Calculated properties

HSE06 gives LuFeNO in P4/mmm, no. 123 a lowest optical phonon at the zone centre (negative if imaginary) of 83.83 cm⁻¹. r2SCAN+D4 predicts that Cs$_{3}$KAuI$_{2}$Cl in Pm, no. 6 has a lowest optical phonon at the zone centre (negative if imaginary) of 21.52 cm⁻¹, a mean electronic relative permittivity of 2.844 and a long-wavelength refractive index (mean over directions) of 1.686.